## ZrV2 in I41/amd, Hf substituting for Zr, under -1.2% of biaxial strain in the (001) plane, 1 in 8
r2SCAN results
remark: doubtful: it includes the strain energy of another functional's geometry
substitution energy: -0.10 eV

## B2Te5 in No. 87, (100)-oriented surface, 7.6 Å film
PET-OMAD-S+D3(BJ) (machine-learned potential) results
surface energy: 0.57 J/m2

## CaMgAsBr in No. 25, neutral As monovacancy, 32-atom cell, from the pure elements
PBE results
defect formation energy: 2.89 eV

## GaAl4Sb5 in No. 8, neutral Sb-on-Ga antisite defect, 50-atom cell, from the pure elements
r2SCAN results
defect formation energy: 1.97 eV